r2SCAN+U shifted to the HSE06 gap predicts that Li3V5O8 [C2/m] has a refractive index at long wavelengths of 2.86, an electronic permittivity of 8.18, a birefringence at long wavelengths of 1.221, a birefringence at 589 nm of 1.403, an onset of direct absorption at 1 per μm of 1.20 eV and a calculated onset above band gap of 0.15 eV.
r2SCAN+U+rVV10 shifted to the HSE06 gap predicts that Ni5(TeO3)4Br2 [C2/c] has a refractive index at long wavelengths of 2.08, an electronic permittivity of 4.31, a refractive index at 589 nm of 2.14, a birefringence at long wavelengths of 0.094, a birefringence at 589 nm of 0.109 and a Abbe number of 22.
r2SCAN shifted to the HSE06 gap gives K2TiW3O12 [R-3m] a refractive index at long wavelengths of 2.18, an electronic permittivity of 4.75, a refractive index at 589 nm of 2.29, a birefringence at long wavelengths of 0.090, a birefringence at 589 nm of 0.102 and a Abbe number of 15.
r2SCAN+rVV10 shifted to the HSE06 gap predicts that C10H15NO3 [P2_1] has a refractive index at long wavelengths of 1.64, an electronic permittivity of 2.69, a refractive index at 589 nm of 1.65, a birefringence at long wavelengths of 0.046, a birefringence at 589 nm of 0.052 and a Abbe number of 62.
r2SCAN shifted to the HSE06 gap predicts that CuNbO3 [R-3c] has a refractive index at long wavelengths of 2.99, an electronic permittivity of 8.94, a refractive index at 589 nm of 3.59, a birefringence at long wavelengths of 0.039, a birefringence at 589 nm of 0.880 and an onset of direct absorption at 1 per μm of 1.57 eV.
r2SCAN+rVV10 shifted to the HSE06 gap predicts that Cs2NaGaP2 [Ibam] has a refractive index at long wavelengths of 2.54, an electronic permittivity of 6.43, a refractive index at 589 nm of 2.85, a birefringence at long wavelengths of 0.157, a birefringence at 589 nm of 0.263 and an onset of direct absorption at 1 per μm of 2.37 eV.
r2SCAN+rVV10 shifted to the HSE06 gap gives NpOF4 [I4/m] a refractive index at long wavelengths of 1.88, an electronic permittivity of 3.53, a refractive index at 589 nm of 1.93, a birefringence at long wavelengths of 0.311, a birefringence at 589 nm of 0.359 and a Abbe number of 24.
r2SCAN shifted to the HSE06 gap gives BaGa2GeO6 [C2/c] a refractive index at long wavelengths of 1.73, an electronic permittivity of 3.01, a refractive index at 589 nm of 1.76, a birefringence at long wavelengths of 0.085, a birefringence at 589 nm of 0.090 and a Abbe number of 41.
r2SCAN shifted to the HSE06 gap gives BaGaO(BO3) [Pccn] a refractive index at long wavelengths of 1.65, an electronic permittivity of 2.73, a refractive index at 589 nm of 1.67, a birefringence at long wavelengths of 0.048, a birefringence at 589 nm of 0.050 and a Abbe number of 56.
r2SCAN shifted to the HSE06 gap predicts that YAgOS [Pcca] has a refractive index at long wavelengths of 2.48, an electronic permittivity of 6.15, a refractive index at 589 nm of 2.63, a birefringence at long wavelengths of 0.039, a birefringence at 589 nm of 0.056 and a Abbe number of 13.
r2SCAN+rVV10 shifted to the HSE06 gap predicts that PbTmInBr6 [P-31c] has a refractive index at long wavelengths of 2.04, an electronic permittivity of 4.18, a refractive index at 589 nm of 2.14, a birefringence at long wavelengths of 0.049, a birefringence at 589 nm of 0.055 and a Abbe number of 15.
r2SCAN+rVV10 shifted to the HSE06 gap gives Sn3O2F2 [Pnma] a refractive index at long wavelengths of 2.04, an electronic permittivity of 4.17, a refractive index at 589 nm of 2.14, a birefringence at long wavelengths of 0.070, a birefringence at 589 nm of 0.103 and a Abbe number of 13.
r2SCAN+rVV10 shifted to the HSE06 gap predicts that CsRb2Ba2Br7 [Imm2] has a refractive index at long wavelengths of 1.62, an electronic permittivity of 2.64, a refractive index at 589 nm of 1.65, a birefringence at long wavelengths of 0.005, a birefringence at 589 nm of 0.006 and a Abbe number of 34.
r2SCAN+rVV10 shifted to the HSE06 gap predicts that Li(NH3)B3H8 [Cc] has a refractive index at long wavelengths of 1.57, an electronic permittivity of 2.46, a refractive index at 589 nm of 1.59, a birefringence at long wavelengths of 0.036, a birefringence at 589 nm of 0.038 and a Abbe number of 50.
r2SCAN+rVV10 shifted to the HSE06 gap gives InGaCl4 [Pnma] a refractive index at long wavelengths of 1.86, an electronic permittivity of 3.46, a refractive index at 589 nm of 1.91, a birefringence at long wavelengths of 0.044, a birefringence at 589 nm of 0.049 and a Abbe number of 25.
r2SCAN shifted to the HSE06 gap predicts that MgGaAlO4 [Imma] has a refractive index at long wavelengths of 1.75, an electronic permittivity of 3.05, a refractive index at 589 nm of 1.77, a birefringence at long wavelengths of 0.010, a birefringence at 589 nm of 0.012 and a Abbe number of 58.
r2SCAN shifted to the HSE06 gap gives AuInGeSe3 [Cmcm] a refractive index at long wavelengths of 3.59, an electronic permittivity of 12.9, a refractive index at 589 nm of 5.10, a birefringence at long wavelengths of 0.446, a birefringence at 589 nm of 1.297 and an onset of direct absorption at 1 per μm of 1.49 eV.
r2SCAN shifted to the HSE06 gap gives NiInIO6 [P4_2nm] a refractive index at long wavelengths of 2.03, an electronic permittivity of 4.11, a refractive index at 589 nm of 2.09, a birefringence at long wavelengths of 0.072, a birefringence at 589 nm of 0.066 and an onset of direct absorption at 1 per μm of 3.38 eV.
r2SCAN shifted to the HSE06 gap predicts that KGdP4O12 [C2/c] has a refractive index at long wavelengths of 1.58, an electronic permittivity of 2.49, a refractive index at 589 nm of 1.59, a birefringence at long wavelengths of 0.025, a birefringence at 589 nm of 0.026 and a Abbe number of 94.
r2SCAN shifted to the HSE06 gap predicts that NaCdInF6 [P4_2nm] has a refractive index at long wavelengths of 1.45, an electronic permittivity of 2.11, a refractive index at 589 nm of 1.46, a birefringence at long wavelengths of 0.022, a birefringence at 589 nm of 0.023 and a Abbe number of 73.
r2SCAN+U+rVV10 shifted to the HSE06 gap gives Fr2MnBr6 [Fm-3m] a refractive index at long wavelengths of 2.24, an electronic permittivity of 5.03, a refractive index at 589 nm of 1.26, an onset of direct absorption at 1 per μm of 1.56 eV, a calculated onset above band gap of 0.25 eV and an onset of direct absorption at 10 per μm of 1.67 eV.
r2SCAN+rVV10 shifted to the HSE06 gap gives Ho2SiI2 [R-3m] a refractive index at long wavelengths of 3.58, an electronic permittivity of 12.8, a refractive index at 589 nm of 2.22, a birefringence at long wavelengths of 1.097, a birefringence at 589 nm of 1.452 and an onset of direct absorption at 1 per μm of 0.83 eV.
r2SCAN+rVV10 shifted to the HSE06 gap gives RbLaSe2 [R-3m] a refractive index at long wavelengths of 2.22, an electronic permittivity of 4.93, a refractive index at 589 nm of 2.36, a birefringence at long wavelengths of 0.117, a birefringence at 589 nm of 0.155 and a Abbe number of 11.
r2SCAN shifted to the HSE06 gap gives KAgSeF6 [P312] a refractive index at long wavelengths of 1.59, an electronic permittivity of 2.52, a refractive index at 589 nm of 1.61, a birefringence at long wavelengths of 0.046, a birefringence at 589 nm of 0.051 and a Abbe number of 34.